Calculated properties

Within hybrid DFT (HSE06), In4GaSb5 in R-3m is found to have a formation energy from the elements of 0.0 eV atom⁻¹. Sr₃Mg₂Ag₂As₄ in P3̄m1, No. 164 was studied in rSCAN, where its formation energy from the elements equals -1.0 eV atom⁻¹. Within DFT (r2SCAN), FeAu in P4/mmm, No. 123 is found to have a formation energy from the elements of 0.1 eV atom⁻¹. Within rMS-RPBEl, PdHF₆ in C2/m, No. 12 (remark: doubtful: it includes the strain energy of another functional's geometry) is found to have a formation energy from the elements of -0.9 eV atom⁻¹.